Calculated properties

[GGA-PBEsol] VFe2B4 in Immm: Wulff-shape surface energy Σγ_hkl A_hkl/ΣA_hkl = 2.81 J/m², flatness of the crystal's equilibrium form = 1.03, Wulff shape elongation = 1.01, sphericity of the Wulff shape = 0.90, formation energy E_f of 5 nm NPs = -0.431 eV atom⁻¹